Simulation summary

r2SCAN predicts that hexagonal MoPt in P-6m2, #187 has a resistivity–mean free path product in the basal plane of 6.455 10⁻¹⁶ Ω m² and a c-axis resistivity scaling figure of merit (ρ_0λ) of 6.562 10⁻¹⁶ Ω m².
PET-OMat-S (machine-learned potential) predicts that AuIn2 in I4/mcm (remark: doubtful: it relaxed to a cell whose proportions differ from the given one's by over 8%; without LO-TO splitting) has a highest-frequency Γ mode without LO–TO splitting of 127 cm-1.
TM predicts that rhombohedral Sc3AlO6 in R-3, #148 has an average electron effective mass of 3.01 m0.
r2SCAN gives tetragonal BaSr2Zr3O9 in P4/mmm, #123 an average electron effective mass of 0.52 m0.